Relaxed structures from a DFT study of Te on P's site at the P core of the 30° Shockley partial in InP (F-43m)

They can include metastable forms and reference structures, such as a clean host or a free molecule. Learned potentials proposed many of the starting structures, and made any amorphous part.

The defect in the dipole's cell (In288P287Te, charge +1), relaxed in r2SCAN:
576
Lattice="22.3452 -20.4671 0.9988 21.172 20.4671 -0.9253 0 0 16.707" pbc="T T T"
P 13.005 9.794 -0.406
In 27.541 7.195 -0.256
P 27.487 9.752 -0.256
In 15.434 10.635 -0.275
In 29.878 10.586 -0.34
P 17.9 6.401 -0.228
P 25.134 6.364 -0.196
In 20.32 7.234 -0.192
P 20.284 9.788 -0.206
In 22.697 10.63 -0.202
P 15.465 13.194 -0.248
P 22.696 13.187 -0.161
In 17.887 14.043 -0.171
In 25.098 14.036 -0.198
In 25.218 3.81 -0.136
P 17.96 16.6 -0.076
P 25.117 16.593 -0.112
In 20.379 17.472 -0.053
In 22.945 0.412 0.022
In 15.901 0.488 0.032
P 13.545 -0.409 0.142
In 28.001 -2.98 0.235
In 13.838 -2.913 0.27
P 30.529 -7.226 0.391
P 32.975 -3.741 0.369
In 11.166 -6.897 0.482
In 32.949 -6.319 0.484
Te 11.259 -4.088 0.514
P 8.69 -7.329 0.621
In 6.318 -2.983 0.74
In 35.415 -2.927 0.85
P 6.39 -0.426 0.876
In 4.047 0.478 0.997
P 42.963 -0.439 1.103
In 40.567 0.424 1.169
P 4.404 3.009 1.248
P 35.62 -0.396 1.282
In 6.85 3.85 1.305
P 6.92 6.401 1.421
In 35.928 3.878 1.519
P 9.966 -0.598 1.638
P 35.972 6.431 1.56
In 9.359 7.214 1.618
P 11.895 2.931 1.718
P 33.522 3.124 1.69
In 31.145 7.271 1.704
P 31.13 9.823 1.732
In 11.795 10.678 1.665
In 14.308 3.839 1.846
P 14.245 6.391 1.764
P 28.76 6.38 1.828
P 16.653 9.79 1.825
In 26.304 10.62 1.843
In 28.827 3.818 1.888
P 21.524 6.378 1.904
In 16.671 7.235 1.852
In 23.936 7.22 1.894
P 23.898 9.778 1.884
In 19.073 10.635 1.881
P 19.089 13.192 1.921
P 26.298 13.18 1.877
In 21.501 14.046 1.937
P 31.264 -0.455 1.978
P 19.187 2.98 1.953
P 26.427 2.966 1.957
In 21.602 3.823 1.968
P 21.558 16.603 2.031
In 23.962 17.473 2.004
P 24.177 -0.442 2.108
In 19.36 0.432 2.133
In 26.579 0.412 2.071
P 16.955 -0.424 2.183
In 12.251 0.43 2.16
P 19.531 -17.483 2.299
In 21.935 -16.618 2.252
P 22.007 -14.06 2.336
In 24.421 -13.208 2.342
In 22.002 -6.392 2.339
P 21.935 -3.838 2.262
In 17.155 -2.975 2.317
In 24.35 -2.992 2.269
In 33.509 0.657 2.334
In 17.202 -13.199 2.399
P 17.206 -10.642 2.428
P 24.446 -10.65 2.371
In 19.615 -9.796 2.375
In 26.866 -9.804 2.417
P 19.588 -7.239 2.358
P 26.857 -7.246 2.384
In 14.769 -6.415 2.436
P 14.753 -3.847 2.43
P 29.234 -3.838 2.356
In 31.654 -2.952 2.394
In 29.28 -6.394 2.46
P 31.727 -10.681 2.561
In 12.39 -9.873 2.59
P 12.378 -7.311 2.64
P 34.162 -7.216 2.6
In 7.525 -6.451 2.736
In 9.823 -2.968 2.678
In 36.596 -6.397 2.828
P 7.488 -3.891 2.796
In 7.79 0.467 2.816
P 36.656 -3.839 2.92
In 39.101 -3.008 3.019
P 2.974 -0.436 3.106
P 39.372 -0.46 3.239
In 0.581 0.438 3.165
In 36.98 0.371 3.351
P 8.131 2.951 3.379
P 37.1 2.956 3.572
In 10.594 3.736 3.748
P 10.584 6.316 3.728
In 34.779 7.245 3.671
In 32.38 3.979 3.807
P 32.345 6.509 3.797
In 13.001 7.221 3.835
P 13.005 9.791 3.773
In 29.922 10.642 3.834
In 27.555 7.23 3.917
P 27.521 9.789 3.919
In 15.43 10.64 3.903
P 15.453 13.202 3.93
P 15.528 2.976 3.969
P 30.035 2.964 3.964
In 17.959 3.823 4.027
In 25.22 3.82 4.037
P 17.887 6.377 3.952
P 25.15 6.378 3.979
In 20.308 7.223 3.987
P 20.283 9.78 3.971
In 22.695 10.631 3.976
P 22.708 13.191 4.014
In 17.877 14.043 4.011
In 25.113 14.047 3.983
In 30.124 0.384 4.107
P 22.817 2.971 4.064
P 17.94 16.599 4.114
P 25.16 16.61 4.072
In 20.356 17.466 4.129
P 27.733 -0.453 4.197
P 20.587 -0.436 4.207
In 15.674 0.436 4.235
In 22.983 0.42 4.188
P 23.13 -17.473 4.338
In 25.547 -16.606 4.344
In 18.318 -16.631 4.397
P 25.629 -14.052 4.435
In 20.798 -13.21 4.43
P 23.21 -7.243 4.435
In 18.386 -6.399 4.449
P 18.342 -3.843 4.396
P 25.567 -3.846 4.378
In 20.742 -2.986 4.35
In 27.987 -2.995 4.419
P 13.225 -0.422 4.375
P 18.391 -14.067 4.474
In 28.051 -13.201 4.502
P 20.815 -10.649 4.462
P 28.091 -10.642 4.517
In 16.009 -9.804 4.527
In 23.229 -9.8 4.456
P 15.977 -7.247 4.517
In 25.63 -6.401 4.462
P 32.99 -3.729 4.543
In 13.485 -2.964 4.476
P 13.616 -10.678 4.642
In 30.519 -9.792 4.63
P 30.533 -7.221 4.568
In 11.099 -6.373 4.677
In 32.953 -6.311 4.659
P 11.069 -3.767 4.73
P 8.726 -7.265 4.807
In 6.386 -2.992 4.939
In 35.456 -2.971 5.021
P 6.732 -0.438 5.006
In 4.283 0.435 5.144
In 33.595 0.65 5.132
P 42.882 -0.443 5.294
In 40.491 0.428 5.373
P 4.443 2.987 5.415
P 35.842 -0.473 5.484
In 6.877 3.829 5.47
P 6.932 6.387 5.585
In 35.956 3.885 5.68
P 35.984 6.434 5.747
In 9.363 7.213 5.787
In 11.794 10.679 5.84
P 11.841 2.892 5.926
P 33.567 3.101 5.863
P 14.229 6.363 5.945
In 31.139 7.29 5.902
P 31.127 9.837 5.915
In 14.275 3.802 6.033
In 28.815 3.827 6.03
P 28.756 6.389 6
In 16.658 7.22 6.027
P 16.647 9.779 5.998
In 26.306 10.616 6.017
P 19.192 2.976 6.127
P 26.419 2.969 6.13
In 21.605 3.822 6.143
P 21.526 6.376 6.078
In 23.938 7.219 6.066
P 23.9 9.775 6.059
In 19.068 10.627 6.056
P 19.09 13.185 6.093
P 26.292 13.173 6.061
In 21.501 14.043 6.109
P 31.471 -0.383 6.181
P 21.56 16.602 6.199
In 23.963 17.481 6.17
P 16.971 -0.434 6.28
P 24.151 -0.446 6.301
In 19.369 0.428 6.267
In 26.542 0.415 6.272
In 21.921 -16.615 6.431
P 19.514 -17.481 6.476
P 22.002 -14.057 6.513
In 24.414 -13.197 6.52
P 24.448 -10.641 6.547
P 19.584 -7.239 6.543
In 21.998 -6.395 6.521
P 14.712 -3.856 6.528
P 21.935 -3.84 6.452
P 29.262 -3.815 6.529
In 17.108 -2.984 6.456
In 24.348 -2.994 6.453
In 17.21 -13.192 6.575
P 17.207 -10.636 6.613
In 19.616 -9.795 6.557
In 26.87 -9.794 6.596
P 26.868 -7.235 6.561
In 14.76 -6.413 6.603
In 29.292 -6.377 6.636
In 31.684 -2.907 6.57
In 12.099 0.414 6.572
P 31.728 -10.682 6.735
In 12.374 -9.832 6.706
P 12.361 -7.278 6.697
P 34.16 -7.216 6.776
In 7.515 -6.451 6.915
In 9.916 -3.096 6.948
In 36.593 -6.401 7.018
P 7.52 -3.903 7.005
P 36.644 -3.845 7.128
In 39.081 -2.994 7.208
P 3.002 -0.426 7.196
In 7.675 0.456 7.238
In 0.604 0.439 7.282
P 39.313 -0.443 7.463
In 36.92 0.447 7.606
P 8.089 2.971 7.582
P 9.928 -0.621 7.747
P 37.104 3.001 7.762
In 34.762 7.274 7.84
In 10.558 3.754 7.941
P 10.575 6.328 7.907
P 13.004 9.793 7.948
In 32.367 3.898 7.953
P 32.354 6.455 7.961
In 12.996 7.223 8.01
In 29.904 10.637 8.013
P 15.556 2.979 8.141
P 30 3 8.128
P 17.894 6.39 8.126
In 27.548 7.213 8.097
P 20.282 9.782 8.147
P 27.511 9.772 8.097
In 15.433 10.633 8.079
P 15.464 13.193 8.106
In 30.18 0.452 8.211
P 22.812 2.967 8.243
In 17.972 3.84 8.197
In 25.22 3.816 8.218
P 25.142 6.372 8.157
In 20.314 7.228 8.161
In 22.695 10.627 8.151
P 22.694 13.184 8.192
In 17.886 14.042 8.183
In 25.096 14.035 8.157
P 25.123 16.59 8.244
P 27.787 -0.435 8.343
P 17.957 16.599 8.279
In 20.375 17.471 8.301
P 20.538 -0.432 8.391
In 15.863 0.449 8.385
In 22.944 0.414 8.376
P 23.138 -17.473 8.504
In 25.557 -16.61 8.503
In 20.709 -2.983 8.522
P 13.524 -0.477 8.492
In 18.331 -16.621 8.583
P 25.632 -14.055 8.6
In 20.802 -13.207 8.61
P 20.823 -10.648 8.639
In 23.236 -9.798 8.635
P 23.219 -7.241 8.611
In 18.367 -6.391 8.626
In 25.638 -6.394 8.637
P 18.299 -3.833 8.556
P 25.584 -3.838 8.552
In 13.551 -3.03 8.641
In 28.004 -2.979 8.588
P 18.397 -14.06 8.653
In 28.058 -13.216 8.669
P 28.092 -10.653 8.691
In 15.987 -9.797 8.703
P 15.956 -7.237 8.698
P 30.529 -7.226 8.745
P 32.975 -3.741 8.722
P 13.577 -10.631 8.8
In 30.518 -9.798 8.804
In 11.174 -6.574 8.838
In 32.949 -6.319 8.837
P 11.233 -4.057 8.854
P 8.735 -7.286 8.976
In 6.335 -3.003 9.1
In 35.415 -2.928 9.204
P 6.39 -0.441 9.233
In 4.055 0.474 9.352
P 42.962 -0.439 9.458
In 40.566 0.425 9.523
P 35.621 -0.397 9.635
P 4.407 3.007 9.602
In 6.855 3.841 9.66
P 6.921 6.394 9.775
In 35.929 3.876 9.87
P 35.975 6.428 9.906
P 9.974 -0.63 9.99
P 33.523 3.124 10.042
In 9.358 7.213 9.97
In 11.794 10.677 10.018
P 11.893 2.928 10.07
P 14.244 6.387 10.117
In 31.146 7.279 10.055
P 31.13 9.829 10.083
In 14.305 3.833 10.195
In 28.827 3.822 10.241
P 28.762 6.384 10.18
In 16.67 7.232 10.204
In 23.936 7.221 10.246
P 16.652 9.788 10.178
P 23.901 9.778 10.236
In 19.072 10.633 10.234
In 26.308 10.622 10.191
P 26.3 13.18 10.229
P 31.264 -0.455 10.331
P 19.185 2.977 10.306
P 26.428 2.968 10.309
In 21.599 3.823 10.321
P 21.524 6.377 10.256
P 19.088 13.191 10.274
In 21.5 14.044 10.29
In 26.579 0.414 10.423
P 21.555 16.602 10.384
In 23.959 17.472 10.352
P 16.95 -0.425 10.534
P 24.178 -0.441 10.461
In 12.244 0.421 10.49
In 19.354 0.43 10.484
In 21.935 -16.618 10.606
P 21.938 -3.838 10.609
In 17.11 -2.976 10.646
In 24.352 -2.991 10.621
P 19.531 -17.483 10.653
P 22.007 -14.061 10.69
In 17.203 -13.197 10.75
In 24.421 -13.208 10.696
P 24.447 -10.65 10.725
In 19.615 -9.796 10.727
P 19.587 -7.24 10.708
P 26.858 -7.246 10.738
In 22 -6.393 10.691
P 29.235 -3.839 10.71
In 31.654 -2.952 10.748
In 33.509 0.657 10.686
P 17.206 -10.64 10.776
In 26.866 -9.803 10.77
In 14.754 -6.406 10.798
In 29.28 -6.394 10.814
P 14.713 -3.847 10.754
In 9.952 -3.097 10.814
P 31.727 -10.682 10.915
In 12.374 -9.828 10.917
P 12.358 -7.272 10.963
P 34.162 -7.217 10.953
In 7.522 -6.436 11.065
P 7.554 -3.883 11.136
In 36.596 -6.397 11.182
In 7.82 0.439 11.16
P 36.655 -3.84 11.274
In 39.1 -3.008 11.373
P 2.973 -0.438 11.458
In 0.582 0.438 11.518
P 39.371 -0.46 11.593
In 36.98 0.37 11.705
P 8.134 2.935 11.732
P 37.1 2.956 11.925
In 34.779 7.244 12.011
In 10.589 3.735 12.093
P 10.584 6.315 12.081
P 32.345 6.509 12.147
P 13.005 9.791 12.126
In 32.379 3.978 12.158
In 13.001 7.221 12.186
In 29.922 10.642 12.183
P 15.529 2.977 12.321
P 30.035 2.964 12.316
P 17.888 6.378 12.304
P 25.15 6.378 12.331
In 20.308 7.224 12.339
In 27.555 7.23 12.269
P 20.283 9.781 12.323
P 27.521 9.789 12.271
In 15.43 10.641 12.255
In 22.696 10.631 12.327
P 15.453 13.202 12.283
In 25.114 14.046 12.33
P 22.817 2.971 12.415
In 17.96 3.823 12.379
In 25.22 3.821 12.39
P 22.708 13.191 12.367
In 17.877 14.043 12.365
P 25.165 16.61 12.413
P 27.733 -0.453 12.55
In 22.983 0.42 12.54
In 30.124 0.383 12.459
P 17.939 16.599 12.468
In 20.355 17.466 12.481
P 20.587 -0.436 12.557
In 15.677 0.437 12.585
P 23.131 -17.473 12.692
In 18.317 -16.631 12.75
In 25.548 -16.608 12.696
P 18.342 -3.844 12.713
P 25.567 -3.846 12.73
In 20.742 -2.986 12.692
P 13.23 -0.423 12.715
P 18.391 -14.067 12.826
P 25.629 -14.053 12.789
In 20.797 -13.21 12.783
P 20.814 -10.649 12.815
In 23.229 -9.8 12.809
P 23.21 -7.243 12.787
In 18.386 -6.399 12.799
In 25.63 -6.401 12.814
In 13.487 -2.964 12.81
In 27.987 -2.995 12.773
In 28.051 -13.202 12.853
P 28.091 -10.642 12.87
In 16.01 -9.807 12.876
P 15.978 -7.251 12.868
P 30.533 -7.221 12.921
P 32.99 -3.729 12.897
P 13.615 -10.679 12.956
In 30.519 -9.792 12.983
In 11.1 -6.374 13.017
In 32.953 -6.311 13.013
P 11.068 -3.769 13.014
P 8.726 -7.265 13.143
In 6.392 -2.996 13.249
In 35.455 -2.97 13.375
P 6.739 -0.44 13.355
In 4.287 0.434 13.492
In 33.595 0.65 13.485
P 42.881 -0.442 13.647
In 40.49 0.429 13.727
P 35.842 -0.473 13.838
P 4.445 2.986 13.767
In 6.878 3.831 13.812
P 6.932 6.388 13.936
In 35.954 3.887 14.031
P 35.981 6.437 14.093
In 9.363 7.213 14.138
P 33.566 3.102 14.216
In 11.795 10.679 14.193
P 11.842 2.902 14.278
P 14.23 6.369 14.298
In 31.138 7.282 14.253
P 31.127 9.83 14.266
In 14.281 3.809 14.382
In 28.815 3.823 14.382
P 21.527 6.377 14.431
P 28.754 6.384 14.352
In 16.66 7.223 14.379
In 23.938 7.219 14.418
P 16.648 9.782 14.35
P 23.898 9.776 14.412
In 19.07 10.629 14.409
In 26.303 10.616 14.365
P 19.091 13.186 14.446
P 26.294 13.175 14.413
P 31.471 -0.383 14.534
P 19.195 2.979 14.479
P 26.417 2.967 14.483
In 21.608 3.823 14.496
In 21.503 14.045 14.461
P 21.564 16.603 14.549
In 23.966 17.482 14.513
P 16.977 -0.432 14.633
In 19.376 0.431 14.619
In 26.541 0.413 14.624
P 24.15 -0.447 14.654
P 19.513 -17.48 14.83
In 21.92 -16.614 14.784
P 14.758 -3.868 14.839
P 21.931 -3.839 14.8
In 17.153 -2.983 14.785
In 24.345 -2.995 14.804
P 22.001 -14.057 14.867
In 17.21 -13.196 14.927
In 24.413 -13.197 14.873
P 24.447 -10.64 14.901
In 19.616 -9.796 14.91
In 26.869 -9.793 14.949
P 19.586 -7.238 14.893
P 26.867 -7.234 14.914
In 22 -6.394 14.872
P 29.261 -3.815 14.883
In 31.683 -2.907 14.923
In 12.119 0.426 14.9
P 17.207 -10.639 14.963
In 12.389 -9.882 15.032
P 12.377 -7.322 15.018
In 14.777 -6.431 14.965
In 29.292 -6.377 14.99
P 31.729 -10.682 15.089
P 34.16 -7.216 15.13
In 9.805 -2.977 15.098
In 7.521 -6.462 15.242
P 7.486 -3.907 15.349
In 36.593 -6.4 15.372
P 36.644 -3.844 15.482
P 3.003 -0.425 15.545
In 39.081 -2.993 15.562
In 0.604 0.439 15.633
In 7.662 0.478 15.585
P 39.312 -0.442 15.817
P 8.087 2.985 15.933
In 36.919 0.45 15.96
P 9.929 -0.588 16.1
P 37.101 3.005 16.116
In 34.764 7.265 16.194
In 10.56 3.758 16.296
In 32.366 3.895 16.307
P 10.575 6.331 16.261
P 32.353 6.452 16.315
In 12.998 7.225 16.364
P 15.569 3.006 16.495
P 29.999 2.998 16.482
In 30.179 0.45 16.564
P 22.81 2.964 16.597
In 17.987 3.855 16.55
P 20.538 -0.433 16.745
P 27.785 -0.436 16.696
P 23.138 -17.473 16.856
In 18.33 -16.621 16.937
In 25.557 -16.609 16.853
P 18.305 -3.832 16.91
P 25.58 -3.838 16.905
In 20.716 -2.983 16.875
P 18.394 -14.059 17.007
P 25.632 -14.054 16.953
In 20.801 -13.206 16.964
In 28.058 -13.214 17.019
P 28.092 -10.651 17.043
P 20.821 -10.647 16.993
In 23.234 -9.797 16.989
P 23.218 -7.24 16.964
In 18.38 -6.39 16.979
In 25.637 -6.394 16.99
In 15.99 -9.811 17.057
P 15.97 -7.248 17.053
P 13.577 -10.64 17.153
In 30.518 -9.798 17.158
